First-principles data

Task: estimate the PBE result for silver gold nitride (AgAu2N) (No. 123) (+0.5% biaxial strain in the (001) plane) (remark: doubtful: it includes the strain energy of another functional's geometry).
Answer: elastic strain energy -4.399 meV per atom

Task: estimate the MACE-MPA-0 (machine-learned potential) result for the Ca-In compound Ca3In (No. 225) (+2% biaxial strain in the (001) plane, other dimensions held).
Answer: elastic strain energy 3.326 meV per atom and average in-plane stress (tensile positive) 0.782 GPa

Q: What does SevenNet-l3i5 (machine-learned potential) give for CaTaO3 (Pm-3m) (-0.75% uniaxial strain along [110])?
A: The elastic strain energy is 0.179 meV per atom and the tension-positive uniaxial stress is -0.585 GPa.

Q: What does Stillinger-Weber (force field) give for a sheet of WSeTe (-2.4% biaxial strain in its plane)?
A: The elastic strain energy is 15.95 meV per atom and the mean normal membrane stress (tension positive) is -3.325 N/m.

Task: estimate the PBEsol result for As2Ga3P (No. 44) (+2.25% shear strain between [010] and [100]).
Answer: elastic strain energy 1.108 meV per atom and τ 0.730 GPa

Task: estimate the PET-OMAD-S (machine-learned potential) result for cubic aluminum arsenide (-3% biaxial strain in the (110) plane).
Answer: elastic strain energy 18.20 meV per atom and average in-plane stress (tensile positive) -4.299 GPa

Task: estimate the PBEsol result for a sheet of Sn2PtS4Se2 (-0.8% biaxial strain in its plane).
Answer: elastic strain energy 1.435 meV per atom and mean normal membrane stress (tension positive) -0.751 N/m

Task: estimate the MACE-MPA-0 (machine-learned potential) result for MoSi3C4 (P3m1) (+4.5% shear strain between [11-20] and [1-100]).
Answer: elastic strain energy 8.585 meV per atom and τ 5.566 GPa

Q: What does PBEsol give for GaInPSb (No. 8) (-1.6% uniaxial strain along [001])?
A: The elastic strain energy is 1.242 meV per atom and the tension-positive uniaxial stress is -0.888 GPa.

Task: estimate the PET-OMAD-S+D3(BJ) (machine-learned potential) result for Al4B3P7 (No. 8) (+1% biaxial strain in the (001) plane).
Answer: elastic strain energy 2.235 meV per atom and average in-plane stress (tensile positive) 2.220 GPa

Task: estimate the MACE-MPA-0 (machine-learned potential) result for PdAu4 (C2/m) (+3% biaxial strain in the (010) plane).
Answer: elastic strain energy 14.95 meV per atom and average in-plane stress (tensile positive) 4.663 GPa

Task: estimate the PET-OMat-S (machine-learned potential) result for Hf3TiN4 (P21/m) (-2.4% biaxial strain in the (100) plane).
Answer: elastic strain energy 20.34 meV per atom and average in-plane stress (tensile positive) -12.60 GPa

Q: What does PBE give for AsO6PbSb (No. 149) (+1% biaxial strain in the (0001) plane)?
A: The elastic strain energy is 2.270 meV per atom and the average in-plane stress (tensile positive) is 2.763 GPa.

Task: estimate the PBE result for W5GeSi9 (Fmm2) (-0.8% uniaxial strain along [010]).
Answer: elastic strain energy 1.277 meV per atom and tension-positive uniaxial stress -3.616 GPa

Task: estimate the PBE+D3(BJ) result for MoS2Te2W (No. 187) (+3% biaxial strain in the (0001) plane).
Answer: elastic strain energy 22.35 meV per atom and average in-plane stress (tensile positive) 5.635 GPa

Task: estimate the SevenNet-l3i5 (machine-learned potential) result for scandium indium nitride (Sc5InN6) (No. 65) (+2% biaxial strain in the (100) plane).
Answer: elastic strain energy 10.38 meV per atom and average in-plane stress (tensile positive) 6.723 GPa

Q: What does LAK give for Sn2SSe (R-3m) (-0.5% biaxial strain in the (11-20) plane)?
A: The elastic strain energy is 0.397 meV per atom and the average in-plane stress (tensile positive) is -0.463 GPa.

Q: What does GFN1-xTB (tight binding) give for a freestanding sheet of germanium carbide (GeC) (+1.6% uniaxial strain along a shortest lattice vector)?
A: The elastic strain energy is 4.244 meV per atom and the σ_2D (uniaxial, tensile positive) is 1.824 N/m.

Task: estimate the PBEsol result for cadmium metaarsenate (CdAs2O6) (No. 162) (-1.5% biaxial strain in the (0001) plane).
Answer: elastic strain energy 6.810 meV per atom and average in-plane stress (tensile positive) -6.279 GPa

Task: estimate the PET-MAD-S 1.6 (machine-learned potential) result for Rb4PtPdC4 (P-3m1) (+1.5% biaxial strain in the (0001) plane).
Answer: elastic strain energy 2.257 meV per atom and average in-plane stress (tensile positive) 0.887 GPa

Task: estimate the PET-MAD-S 1.6 (machine-learned potential) result for beryllium cadmium zinc telluride (BeCd4Zn3Te8) (No. 6) (+1% biaxial strain in the (100) plane).
Answer: elastic strain energy 1.390 meV per atom and average in-plane stress (tensile positive) 0.716 GPa

Task: estimate the r2SCAN result for cubic Cs3Sb (Fm-3m) (-2% uniaxial strain along [110]).
Answer: elastic strain energy 0.701 meV per atom and tension-positive uniaxial stress -0.210 GPa

Q: What does LDA give for ordered SnS0.8Se0.2 (No. 71) (+1% biaxial strain in the (001) plane)?
A: The elastic strain energy is 1.730 meV per atom and the average in-plane stress (tensile positive) is 1.159 GPa.

Q: What does MACE-MPA-0 (machine-learned potential) give for the Ni-Ag-Sn compound Ni3Ag3Sn2 (No. 25) (-0.8% uniaxial strain along [001])?
A: The elastic strain energy is 0.127 meV per atom and the tension-positive uniaxial stress is -0.315 GPa.

Q: What does MACE-MPA-0 (machine-learned potential) give for Bi4O4SeTe (C2/m) (-1.5% uniaxial strain along [001])?
A: The elastic strain energy is 1.256 meV per atom and the tension-positive uniaxial stress is -1.339 GPa.

Task: estimate the PET-OMat-S (machine-learned potential) result for Al6As5P (No. 6) (-4.5% biaxial strain in the (001) plane).
Answer: elastic strain energy 48.92 meV per atom and average in-plane stress (tensile positive) -8.073 GPa

Task: estimate the SevenNet-0 (machine-learned potential) result for O5SbTa (No. 6) (+0.8% biaxial strain in the (100) plane) (remark: doubtful).
Answer: elastic strain energy 2.014 meV per atom and average in-plane stress (tensile positive) 2.860 GPa

Q: What does MACE-MPA-0+D3(BJ) (machine-learned potential) give for a freestanding sheet of Ge2P3Si (+3% biaxial strain in its plane)?
A: The elastic strain energy is 17.39 meV per atom and the mean normal membrane stress (tension positive) is 2.802 N/m.

Q: What does PBEsol give for wurtzite cadmium sulfide (No. 186) (+2.4% biaxial strain in the (0001) plane, other dimensions held)?
A: The elastic strain energy is 10.63 meV per atom and the average in-plane stress (tensile positive) is 3.023 GPa.

Task: estimate the PBE result for rock salt scandium nitride (+3% biaxial strain in the (001) plane, other dimensions held).
Answer: elastic strain energy 28.18 meV per atom and average in-plane stress (tensile positive) 12.15 GPa

Q: What does PBE give for cesium thallium fluoride (CsTlF3) (No. 225) (+0.8% biaxial strain in the (110) plane)?
A: The elastic strain energy is 0.053 meV per atom and the average in-plane stress (tensile positive) is 0.295 GPa.

Q: What does PET-OMAD-S (machine-learned potential) give for OsTcO6 (P4/mmm) (+1% uniaxial strain along [001])?
A: The elastic strain energy is 2.171 meV per atom and the tension-positive uniaxial stress is 5.346 GPa.